First-principles data

## InAl3As4 [P-43m], Re-for-In substitution, chemically ordered alloy
r2SCAN results
net atomic charge of Re from Bader analysis, defect charge state +2: 0.59 e
net atomic charge of Re from Bader analysis, defect charge state +1: 0.52 e
net atomic charge of Re from Bader analysis, defect charge state 0: 0.43 e
net atomic charge of Re from Bader analysis, defect charge state -1: 0.32 e

## hydroxylated monoclinic HfO2(-111), with 2.3 terminal OH and 2.3 bridging OH per nm², reaction O-BCl2* + H2O → O-BCl(OH)* + HCl (co-reactant's ligand exchange; following O-H* + BCl3 → O-BCl2* + HCl; the grafted B is bonded to two O of the surface), 1.31 nm² cell
r2SCAN+rVV10 results
remark: this method missed its lab check on barriers; other bonds change too; the barrier may be largely the molecule's release from another site; the reference surface relaxed to a lower form
back-reaction barrier from the surface-bound products: 0.65 eV

## non-crystalline In–Ga–Zn oxide with [In]:[Ga]:[Zn] = 1:2:1, O atom (bonded to 2 In, 1 Ga and 1 Zn; 3.44 Å from the defect) at interstitial H (charge +1; as a hydroxyl; nearest metals Zn at 2.3 Å, In at 2.4 Å, Ga at 2.6 Å, In at 2.6 Å and Ga at 2.8 Å)
r2SCAN results
remark: such values missed their lab check; a learned potential made the glass
C_Q(¹⁷O): 1.27 MHz
quadrupole asymmetry parameter η: 0.54

## alpha-aluminium oxide, complex formed by an O vacancy defect and a C-for-Al substitution, spin-polarized, total moment 1 μB at charge state 0 and 2 μB at charge state -1
DD-r2SCAN results
remark: it has rearranged away from the named sites; one charge is never the lowest (negative U); the same atoms are lower as another defect
total mass-weighted distortion ΔQ (0/-1): 3.67 amu^½ Å
largest single-atom relaxation between charge states 0 and -1: 0.71 Å

## V2N [P-31m], interstitial F, under 1 bar of F2, if no compound forms
r2SCAN+rVV10 on rescaled r2SCAN geometries results
remark: not checked against measurements; beyond the dilute limit, so only a formal value
base-10 logarithm of the solid solubility of fluorine at 100 °C in atoms per matrix atom: 5.6
base-10 logarithm of the solid solubility of fluorine at 400 °C in atoms per matrix atom: 0.9
base-10 logarithm of the solid solubility of fluorine at 800 °C in atoms per matrix atom: -1.2

## indium(III) phosphide [P63mc], WZ, [10-10] tension, other σij = 0
r2SCAN results
small-strain Young's modulus: 93 GPa

## SiO2 on Si3N4, N atom (bonded to 3 Si at 1.71 to 2.06 Å; 3.2 Å from the defect's centre; 3.2 Å into the amorphous Si3N4 from the interface) at an O vacancy (charge -1; spin moment 1 μB; 0.3 Å into the amorphous Si3N4 from the interface) in a stack
r2SCAN ΔSCF on HSE06 geometries results
remark: atoms' shifts narrowly missed their lab check; one small model of the interface; the mean of any spin-split line; the carrier is trapped on other atoms nearby
EB − ⟨EB⟩ for N 1s (average taken inside the amorphous Si3N4 without the defect): -1.11 eV

## adsorbed WOCl4 reacting with adsorbed Si to give adsorbed WOCl3 plus adsorbed SiCl on the Si-terminated (112) surface of tetragonal WSi2 precovered with 14.5 Si per nm², supercell area of 1.24 nm²
r2SCAN+rVV10//rev-vdW-DF2 results
remark: the same calculation in rev-vdW-DF2 missed its lab check on clean surfaces' barriers; the surface itself rearranges; the layer rearranges into a lower form than its reference; the search may have missed a lower arrangement of the layer; only an estimate, as no saddle converged
ΔE‡ from the separately adsorbed reactants: 1.18 eV
reverse Ea relative to isolated adsorbed products: 2.23 eV

## ferroelectric Pca2_1 Hf0.5Zr0.5O2(001) film sandwiched between Ti-terminated TiN(111) electrodes under short-circuit conditions, 8 cation planes thick, ordered alloy, rock-salt TiN strained to the film, abrupt single-domain model, polarization relative to cubic fluorite, Ta in place of the metal of the electrode's first plane at the top interface, polarized away from the top interface
PBEsol on r2SCAN+rVV10 geometries results
remark: the same calculation in HSE06 missed its lab check; the film became distorted at an interface
electron barrier height for polarization directed away from the interface: 0.82 eV
EC − EF at the interface that the polarisation points towards: 0.32 eV
depth of the valence-band maximum below the electrode Fermi level (P away from the interface): 3.19 eV
φBp at the interface where P points from the film into the electrode: 3.69 eV

## reactant complex of the gas-phase oxidative addition Rh(EtCp)(CO) + H2S → RhH(EtCp)(SH)(CO), S = 0
ωB97M-V//ωB97X-D3(BJ) results
remark: not checked against measurements
enthalpy relative to the separated reactants at 298 K: -122.5 kJ mol⁻¹

## gas-phase dissociative electron attachment e⁻ + MnCp(CO)2(NCMe) → MnCp(CO)2⁻ + MeCN, NCMe: acetonitrile
ωB97M-V//ωB97X-D3(BJ) results
remark: not checked against measurements; the double hybrid and the other functionals disagree
thermochemical threshold Eth(0 K): -0.15 eV

## reconstructed F-terminated amorphous SiO2, one impact of a neutral 25 eV Kr atom, impacting along the normal, with in-plane distances of 0.56 Å from F (1.4 Å below the surface top) and 0.92 Å from Si (2.3 Å below the surface top), at 0 K
r2SCAN molecular dynamics results
remark: not checked against measurements; the total energy wasn't well conserved; the slab is thin for this impact; one trajectory, not a mean; a learned potential made the glass
KE of reflected Kr: 1.78 eV
Kr energy retention on reflection: 7.1 %